Computed values

Compound  Space group  System  Functional  Remark  Result
WGaBiO6  P312  -  PBEsol  -  electron band mass 0.68 m₀
TaAgO3  R-3c  -  PET-OMat-S (machine-learned potential)  -  average κ_L at 300 K 4.220 W/m·K; in-plane (⊥ c) lattice thermal conductivity at 300 K 4.154 W/m·K; c-axis lattice thermal conductivity at 300 K 4.354 W/m·K; isotropic average of the lattice thermal conductivity tensor at 300 K in the absence of isotopic disorder 4.224 W/m·K
CdPbMgO2ICl  Cm  -  MACE-MPA-0 (machine-learned potential)  -  G_Hill 11.62 GPa; E_Hill 29.48 GPa; ν_H 0.269; isotropic aggregate V_P 2.625 km/s; isotropic aggregate V_S 1.476 km/s; Θ_D (elastic) 169.7 K
CaP4  P21/c  -  PBEsol  without LO-TO splitting  ω_max(Γ) 476 cm^-1
Pd3Ir2  C2/m  -  HSE06  -  theoretical energy gap 0.0 eV
Cs2ZnI3Cl  Immm  -  r2SCAN  -  cell volume per atom 41 Å3/atom
MoW2Si2C5  P3m1  -  LDA  -  density of states within about 0.2 eV of the Fermi energy 0.411 states/eV per atom
As2Se3  C2/m  +1.5% uniaxial strain along [100]  HSE06+D3(BJ)  without LO-TO splitting  ω_max(Γ) 263 cm^-1